{"formula": "(101)-oriented triclinic NiCaP2O7 surface", "sg": "P-1, #2", "case": "top layer O, then Ni", "xc": "r²SCAN+U", "vertical relaxation of surface oxygen (negative towards the centre of the slab) [Å]": 0.04}
{"formula": "(110)-oriented tetragonal InPd2Th2 surface", "sg": "P4/mbm, #127", "case": "top layer half a plane of In, then Th", "xc": "r²SCAN", "vertical relaxation of surface indium (negative towards the centre of the slab) [Å]": -0.13}
{"formula": "(10-11)-oriented rhombohedral ZnAg7F12 surface", "sg": "R-3, #148", "case": "top layer half a plane of Ag, then F", "xc": "r²SCAN", "vertical relaxation of surface silver (negative towards the centre of the slab) [Å]": -0.11}
{"formula": "SmCu2Ge2", "sg": "I4/mmm", "case": "(103) surface, ending in Cu over Ge", "xc": "r²SCAN", "vertical relaxation of surface copper (negative towards the centre of the slab) [Å]": -0.39}
{"formula": "(100)-oriented tetragonal Ir2ThSi2 surface", "sg": "P4/nmm, #129", "case": "top layer Ir2ThSi2, then Ir2ThSi2", "xc": "r²SCAN", "vertical relaxation of surface thorium (negative towards the centre of the slab) [Å]": -0.15, "vertical relaxation of surface silicon (negative towards the centre of the slab) [Å]": 0.09}
{"formula": "Li3RhH6", "sg": "Pnma", "case": "(001) surface, ending in H over Li, 2 H and Rh", "xc": "r²SCAN", "vertical relaxation of surface hydrogen (negative towards the centre of the slab) [Å]": 0.15}
{"formula": "(001)-oriented tetragonal Al2InCa5 surface", "sg": "I4/mcm, #140", "case": "top layer half a plane of In, then 2 Ca", "xc": "r²SCAN", "vertical relaxation of surface indium (negative towards the centre of the slab) [Å]": -0.73}
{"formula": "(001)-oriented monoclinic IrBaO3 surface", "sg": "C2/c, #15", "case": "top layer half a plane of Ir, then O", "xc": "r²SCAN", "vertical relaxation of surface iridium (negative towards the centre of the slab) [Å]": -0.81}